{"formula": "Ga2NAs", "sg": "R3m, #160", "case": "under an applied pressure of 12 GPa", "xc": "PET-OMAD-S (machine-learned potential)", "average volume per atom [Å³ per atom]": 15.0}
{"formula": "ordered Al0.5In1.5SSe2", "sg": "Cm, #8", "xc": "DFT-r2SCAN", "average volume per atom [Å³ per atom]": 32.2}
{"formula": "CdRh", "sg": "P213, #198", "xc": "DFT-PBEsol", "average volume per atom [Å³ per atom]": 16.5}
{"formula": "Sn3Mg2O8", "sg": "C2/m, #12", "xc": "OFR2", "average volume per atom [Å³ per atom]": 12.4}
{"formula": "Ge3Si2C", "sg": "Imm2, #44", "xc": "DFT-PBEsol", "average volume per atom [Å³ per atom]": 17.5}
{"formula": "BiRb2CsF6", "sg": "R3, #146", "case": "biaxial ε∥ = +1%, (0001) plane", "xc": "DFT-r2SCAN", "average volume per atom [Å³ per atom]": 23.4}
{"formula": "Bi2O2S", "sg": "P-3m1", "case": "-1% biaxial strain in the (0001) plane", "xc": "SOGGA11", "average volume per atom [Å³ per atom]": 18.1}
{"formula": "MnCd3O4", "sg": "Pmmm", "xc": "DFT-PBEsol", "remark": "not the ground state", "average volume per atom [Å³ per atom]": 12.4}